crystal, symmetry, case, functional, remark, result
RhAl (rhodium aluminide), Pm3̄m, "free-standing [110] nanowire (d = 0.8 nm), periodic Al₈Rh₈ cell of 16 atoms, current parallel to the wire, at 300 K", PBEsol on rescaled r²SCAN geometries, not checked against measurements; very sensitive to the Fermi level, ballistic-limit conductance (chemical potential shift Δμ = -0.2 eV) 5.62 G₀; ballistic-limit conductance (chemical potential shift Δμ = -0.1 eV) 3.60 G₀; ballistic-limit conductance (chemical potential shift Δμ = +0.1 eV) 5.29 G₀; ballistic-limit conductance (chemical potential shift Δμ = +0.2 eV) 6.83 G₀
CoAl, Pm-3m, "free-standing 1.31 nm diameter [110] nanowire, 48 atoms per repeat, as Al24Co24, 300 K, current along the wire", RPBE on rescaled PBEsol geometries, not checked against measurements; the k-mesh may miscount a channel, ballistic-limit conductance (chemical potential shift Δμ = -0.2 eV) 7.70 G₀; ballistic-limit conductance (chemical potential shift Δμ = -0.1 eV) 6.94 G₀; ballistic-limit conductance (chemical potential shift Δμ = +0.1 eV) 7.45 G₀; ballistic-limit conductance (chemical potential shift Δμ = +0.2 eV) 8.40 G₀
NiSi, Pnma, "free-standing 0.6 nm diameter [010] nanowire, 8 atoms per repeat, as Ni4Si4, 300 K, current along the wire", r2SCAN meta-GGA, not checked against measurements, "Sharvin conductance 3.77 G₀; specific ballistic conductance G_b/A 1.03 ×10¹⁵ S/m²; ballistic G/A as a fraction of the bulk value 1.81; bulk-normalized conductivity (CRTA, same τ as bulk) 0.902"
Al₃Sc (scandium trialuminide), Pm3̄m, "free-standing [100] nanowire (d = 1.73 nm), periodic Al₄₂Sc₁₄ cell of 56 atoms, current parallel to the wire, at 300 K", RPBE on rescaled r²SCAN geometries, not checked against measurements, ballistic-limit conductance (chemical potential shift Δμ = -0.2 eV) 10.9 G₀; ballistic-limit conductance (chemical potential shift Δμ = -0.1 eV) 10.5 G₀; ballistic-limit conductance (chemical potential shift Δμ = +0.1 eV) 10.0 G₀; ballistic-limit conductance (chemical potential shift Δμ = +0.2 eV) 11.6 G₀
AlIr, Pm3̄m, "free-standing [100] nanowire (d = 1.85 nm), periodic Al₃₀Ir₃₀ cell of 60 atoms, current parallel to the wire, at 300 K", r2SCAN meta-GGA, not checked against measurements; the k-mesh may miscount a channel, ballistic-limit conductance (chemical potential shift Δμ = -0.2 eV) 23.0 G₀; ballistic-limit conductance (chemical potential shift Δμ = -0.1 eV) 21.3 G₀; ballistic-limit conductance (chemical potential shift Δμ = +0.1 eV) 21.6 G₀; ballistic-limit conductance (chemical potential shift Δμ = +0.2 eV) 20.3 G₀
MoP, P-6m2, "free-standing 0.76 nm diameter [0001] nanowire, 10 atoms per repeat, as Mo5P5, 300 K, current along the wire", PBEsol on rescaled r²SCAN geometries, not checked against measurements; functionals differ widely on its moments, "Sharvin conductance 3.61 G₀; specific ballistic conductance G_b/A 0.626 ×10¹⁵ S/m²; ballistic G/A as a fraction of the bulk value 0.826; bulk-normalized conductivity (CRTA, same τ as bulk) 0.538; percentage of ballistic conductance carried by majority-spin electrons 53 %"
Ta (tantalum), Im3̄m, "free-standing [110] nanowire (d = 1.09 nm), longitudinal transport at 300 K, 24 atoms per period", RPBE on rescaled r²SCAN geometries, not checked against measurements; functionals differ widely on its moments, "Sharvin conductance 12.2 G₀; specific ballistic conductance G_b/A 1.00 ×10¹⁵ S/m²; ballistic G/A as a fraction of the bulk value 0.594; bulk-normalized conductivity (CRTA, same τ as bulk) 0.329"
Co, P63/mmc, "free-standing 0.98 nm diameter [2-1-10] nanowire, 18 atoms per repeat, 300 K, current along the wire", RPBE on rescaled PBEsol geometries, not checked against measurements; a lower magnetic state may have been missed, "Sharvin conductance 14.3 G₀; specific ballistic conductance G_b/A 1.40 ×10¹⁵ S/m²; ballistic G/A as a fraction of the bulk value 1.31; bulk-normalized conductivity (CRTA, same τ as bulk) 1.27; percentage of ballistic conductance carried by majority-spin electrons 42 %"